DFT results

The (010) facet of sodium antimonite (space group #15) was studied in r²SCAN, where its surface energy equals 0.07 J m⁻².
Within r2SCAN+U, the (101) facet of wulfenite (lead molybdate) is found to have a surface energy of 0.32 J m⁻².